formula & system & functional & remark & result \\
\hline
3-atom Mn cluster on the W(110) surface & lowest flat-lying form & r2SCAN+rVV10 & its magnetic state differs between methods & minimum intra-cluster Mn-Mn bond length 2.83 angstrom; shortest adsorbate–W(surface) distance 2.58 angstrom; Q_Bader of the cluster 0.70 e; cluster net spin magnetic moment from Hirshfeld analysis 12.8 μB; cluster–support adhesion energy, E_adh (gas-phase cluster fixed in the adsorbed geometry as reference, positive for binding) 9.15 eV \\
supported Mn_3 cluster on bare c-TaN(100) with a distorted substrate & lowest flat-lying form & PBEsol & a soft, vacancy-free slab, unlike the real crystal & minimum intra-cluster Mn-Mn bond length 2.72 angstrom; shortest adsorbate–N(surface) distance 1.89 angstrom; Q_Bader of the cluster 0.58 e; cluster net spin magnetic moment from Hirshfeld analysis 11.5 μB; cluster–support adhesion energy, E_adh (gas-phase cluster fixed in the adsorbed geometry as reference, positive for binding) 7.38 eV \\
adsorbed manganese cluster of 3 atoms on single-layer WSe2 & lowest flat-lying form & r2SCAN+rVV10 & - & minimum intra-cluster Mn-Mn bond length 2.80 angstrom; shortest adsorbate–Se(surface) distance 2.67 angstrom; Q_Bader of the cluster 1.04 e; cluster net spin magnetic moment from Hirshfeld analysis 14.4 μB; cluster–support adhesion energy, E_adh (gas-phase cluster fixed in the adsorbed geometry as reference, positive for binding) 1.90 eV \\
Mn_3 cluster on α-cristobalite SiO2(101) with 4.9 single silanols per nm² & lowest flat-lying form & r2SCAN+rVV10 & - & minimum intra-cluster Mn-Mn bond length 2.69 angstrom; shortest adsorbate–O(surface) distance 2.24 angstrom; Q_Bader of the cluster 0.34 e; cluster net spin magnetic moment from Hirshfeld analysis 14.9 μB; cluster–support adhesion energy, E_adh (gas-phase cluster fixed in the adsorbed geometry as reference, positive for binding) 1.08 eV \\
adsorbed manganese cluster of 2 atoms on single-layer MoS2 & lowest heaped or upright form & r2SCAN+rVV10 & - & minimum intra-cluster Mn-Mn bond length 2.44 angstrom; shortest adsorbate–S(surface) distance 2.20 angstrom; Q_Bader of the cluster 0.91 e; cluster net spin magnetic moment from Hirshfeld analysis 1.8 μB; cluster–support adhesion energy, E_adh (gas-phase cluster fixed in the adsorbed geometry as reference, positive for binding) 1.68 eV \\
Mn_3 cluster on TiN(111) with NH at 100% of the next-layer N sites & lowest heaped or upright form & r2SCAN+rVV10 & its magnetic state differs between methods; an idealized termination & minimum intra-cluster Mn-Mn bond length 2.59 angstrom; shortest adsorbate–N(surface) distance 2.06 angstrom; Q_Bader of the cluster 1.67 e; cluster net spin magnetic moment from Hirshfeld analysis 4.5 μB; cluster–support adhesion energy, E_adh (gas-phase cluster fixed in the adsorbed geometry as reference, positive for binding) 4.70 eV \\
Mn3 cluster adsorbed on clean GaN(10-10) & lowest flat-lying form & r2SCAN+rVV10 & - & minimum intra-cluster Mn-Mn bond length 2.89 angstrom; shortest adsorbate–N(surface) distance 2.02 angstrom; Q_Bader of the cluster 1.43 e; cluster net spin magnetic moment from Hirshfeld analysis 5.0 μB; cluster–support adhesion energy, E_adh (gas-phase cluster fixed in the adsorbed geometry as reference, positive for binding) 6.62 eV \\
Mn_2 on clean monoclinic HfO2(-111) & lowest flat-lying form & r2SCAN+rVV10 & - & minimum intra-cluster Mn-Mn bond length 2.96 angstrom; shortest adsorbate–O(surface) distance 2.15 angstrom; Q_Bader of the cluster 0.75 e; cluster net spin magnetic moment from Hirshfeld analysis 0.0 μB; cluster–support adhesion energy, E_adh (gas-phase cluster fixed in the adsorbed geometry as reference, positive for binding) 3.26 eV \\
cluster of 5 Mn atoms on graphene & lowest flat-lying form & r2SCAN+rVV10 & the flat form may be barely stable, or a saddle & minimum intra-cluster Mn-Mn bond length 2.62 angstrom; shortest adsorbate–C(surface) distance 2.38 angstrom; Q_Bader of the cluster 1.85 e; cluster net spin magnetic moment from Hirshfeld analysis 3.0 μB; cluster–support adhesion energy, E_adh (gas-phase cluster fixed in the adsorbed geometry as reference, positive for binding) 1.97 eV \\